Within TASK, a near-interface Ga vacancy, Al2O3 on As-terminated (001) In0.5Ga0.5As (at 2.4 Å into In0.5Ga0.5As off interface 1, the As-terminated In0.5Ga0.5As (001) upper face bordering Al2O3, with bonds to 4 As) (remark: one site in one model; includes a wider rearrangement of the stack; not converged with the cell's size; the same calculation in HSE06 missed its lab check) is found to have a transition level above valence band of In0.5Ga0.5As (-1/-3) of 0.70 eV.